- magnesium germanium nitride (#156), (11-20) surface, slab thickness = 8.0 Å: DFT (PBEsol) EA 4.10 eV
- CaIn2P2 (#194), (11-20) surface, slab thickness = 8.0 Å: DFT (PBEsol) EA 3.62 eV
- 1T-hafnium diselenide (#164), atomically thin sheet, 1 monolayer: r2SCAN+rVV10 EA 4.98 eV
- Na2LiGaAs2 (#64), (110) surface, slab thickness = 13.9 Å: PBE+D3(BJ) EA 3.42 eV
- AlBN2, atomically thin sheet: HSE06 hybrid DFT EA 1.63 eV
- 4H-ZnS (P63mc), (11-20) surface, 9.5 Å film: HSE06@PBE EA 3.16 eV [experiment: ZnS (cubic, F-43m): electron affinity = 3.9 eV (298 K)]
- wurtzite MgTe (P63mc), (10-10) surface, 4.0 Å film: DFT-LDA EA 3.36 eV
- ordered Mg0.5Zn0.5O (#160), (11-20) surface, slab thickness = 4.9 Å: PBE+D3(BJ) EA 2.91 eV
- Zr4CAs4 (#139), (100) surface, slab thickness = 4.6 Å: DFT (PBEsol) EA 3.79 eV
- Cd2SSe (P3m1), (11-20) surface, 8.6 Å film: DFT (PBE) EA 4.29 eV
- Ga4AlPAs4 (#119), (100) surface, slab thickness = 8.0 Å: DFT (PBEsol) EA 4.15 eV
- wurtzite GaP (P63mc), (10-10) surface, 13.3 Å film: HSE06@PBE EA 3.61 eV [experiment: GaP (F-43m): electron affinity = 4 eV (300 K)]
- CrCdSTe (P3m1), (11-20) surface, 7.6 Å film: DFT (PBE) EA 4.35 eV
- SrAl2Si2 (#164), (11-20) surface, slab thickness = 4.2 Å: DFT (PBE) EA 3.07 eV
- CdI2-type tin diselenide, atomically thin sheet, 3 ML: r2SCAN+rVV10 EA 5.34 eV [experiment: SnSe2 (P-3m1): electron affinity = 5.18 eV (n-type)]
- Cd3SSeTe (P3m1), (11-20) surface, 8.7 Å film: DFT (PBEsol) EA 4.20 eV
- ScAlN2 (P3m1), (11-20) surface, 10.0 Å film: WC EA 2.05 eV
- 3C-silicon carbide, (110) surface, hydrogen-terminated film, 7.7 Å thick: WC EA 3.13 eV
- GeSi2N4 (P21/m), (010) surface, 5.9 Å film: HSE03 EA 4.20 eV
- ZnSn2O5 (#63), (001) surface, slab thickness = 15.6 Å: HSE06@PBE EA 5.71 eV
- Ga6Te3Se2S, atomically thin sheet: HSE03 (remark: doubtful) EA 4.22 eV
- ordered Zn0.5Hg0.5Te (#160), (11-20) surface, slab thickness = 4.5 Å: PBE+D3(BJ) EA 3.59 eV
- ilmenite-type magnesium metasilicate, (0001) surface, slab thickness = 9.2 Å: PBE+D3(BJ) EA 0.44 eV
- silver diphosphide (#14), (001) surface, slab thickness = 14.5 Å: PBE+D3 EA 4.99 eV